Computed values

RbICl (Cmcm); PBEsol+D3(BJ) (remark: doubtful: it includes the strain energy of another functional's geometry); energy of mixing ΔE_mix (reference states: RbCl2 and RbI2, both in space group I4/mmm) -7.079 meV/atom